Simulation summary

* monoclinic AlGaO3 (C2/m): DFT (PBE) density 4.968 g/cm³, mean distance to the nearest neighbour 1.851 Å, lattice constant a 10.86 Å, lattice constant b 2.949 Å, lattice constant c 6.277 Å, β of the conventional cell 105.8 °
* Sr2HfTiO6 (Fm-3m), +2.4% biaxial strain in the (001) plane: DFT (PBE) density 6.016 g/cm³, mean distance to the nearest neighbour 2.174 Å, shortest distance from O to its first shell of neighbours 1.935 Å, longest distance from O to its first shell of neighbours 2.116 Å, strain normal to the (001) plane -1.213 %
* Mg₂CdCu₃O₆ (R32, #155): DFT (PBEsol) density 5.400 g/cm³, mean distance to the nearest neighbour 2.016 Å, lattice constant a 6.145 Å, lattice constant c 12.63 Å, mean distance from the Cu site to its 4 nearest neighbours 2.065 Å
* rutile-type ZrO2 (P42/mnm): r2SCAN meta-GGA density 5.302 g/cm³, mean distance to the nearest neighbour 2.105 Å, lattice constant a 4.868 Å, lattice constant c 3.257 Å, mean distance from the Zr site to its 6 nearest neighbours 2.106 Å; vs measured: ZrO2 (phase not stated): density = 5.9 g/cm³ (ceramic, printed as specific gravity)
* Sr2WMoO6 (Fm-3m): r2SCAN meta-GGA density 7.133 g/cm³, mean distance to the nearest neighbour 2.134 Å, lattice constant a 8.006 Å, mean distance from the W site to its 6 nearest neighbours 1.946 Å
* LiTi₂N₃ (Cmcm, #63): DFT (PBEsol) density 3.654 g/cm³, mean distance to the nearest neighbour 1.933 Å, lattice constant a 10.29 Å, lattice constant b 6.227 Å, lattice constant c 4.107 Å, mean distance from the Ti site to its 4 nearest neighbours 1.972 Å
* MgAg₂ (P6₃/mmc, #194): DFT (PBE) density 6.717 g/cm³, mean distance to the nearest neighbour 2.864 Å, lattice constant a 5.574 Å, lattice constant c 8.823 Å, shortest distance from Ag to another atom 2.712 Å
* CuAu-I ordered InGaAs₂ (P-4m2, #115): DFT (PBEsol) density 5.469 g/cm³, mean distance to the nearest neighbour 2.513 Å, lattice constant a 4.150 Å, lattice constant c 5.895 Å, mean distance from the As site to its 4 nearest neighbours 2.547 Å
* HfVN₂ (Pmmn, #59), Pmm2 configuration, 50% heteroatomic pairs: DFT (PBE) density 10.47 g/cm³, mean distance to the nearest neighbour 2.146 Å
* Bi (bismuth) (P6₃/mmc, #194): DFT (PBE) density 10.95 g/cm³, mean distance to the nearest neighbour 3.486 Å, lattice constant a 3.486 Å, lattice constant c 6.025 Å, shortest distance from Bi to another atom 3.486 Å; vs measured: Bi (phase not stated): density = 9.8 g/cm³ (solid phase)
* Nb₂RuAg (P4/mmm, #123): r2SCAN meta-GGA density 9.789 g/cm³, mean distance to the nearest neighbour 2.763 Å, lattice constant a 2.902 Å, lattice constant c 7.952 Å, mean distance from the Ag site to its 12 nearest neighbours 2.970 Å
* HfZrTi₂Se₈ (Pmm2, #25): DFT (PBEsol) density 6.505 g/cm³, mean distance to the nearest neighbour 2.652 Å, lattice constant a 4.830 Å, lattice constant b 6.543 Å, lattice constant c 8.055 Å, mean distance from the Se site to its 10 nearest neighbours 3.024 Å